[r²SCAN] diffusion of the pair of substitutional Ti and a vacancy on Rh sites along the Σ5 (310)[001] symmetric tilt grain boundary in CsCl-type RhAl (remark: not checked against measurements; a path might leave an antisite behind; may depend on the cell's width): migration barrier (along [1-30]) = 4.61 eV
[RPBE on r2SCAN geometries] Nb4N3 in I4/mmm, V migration by the vacancy mechanism, on Nb's site, paired with a vacancy of Nb (remark: not checked against measurements; activation energies built on it missed their lab check): migration barrier (within the (001) plane) = 3.03 eV, upper bound on the migration barrier (in all three dimensions) = 3.80 eV, top of the highest hop in which the guest moves (above the lowest guest-vacancy pair) = 2.69 eV
[RPBE on r2SCAN geometries] trigonal diniobium nitride in P-31m, Mg diffusion by exchange with a vacancy, on Nb's site, paired with a vacancy of Nb (remark: not checked against measurements; activation energies built on it missed their lab check): migration barrier (within the (001) plane) = 3.11 eV, upper bound on the migration barrier (in all three dimensions) = 3.58 eV, top of the highest hop in which the guest moves (above the lowest guest-vacancy pair) = 1.41 eV
[optB86b-vdW on r2SCAN geometries] NbSi2 in P6222, Cr migration by the interstitial mechanism (remark: not checked against measurements): migration barrier (along [001]) = 1.64 eV, migration barrier (in all three dimensions) = 1.84 eV, solution energy at the highest saddle (against bulk Cr) = 4.27 eV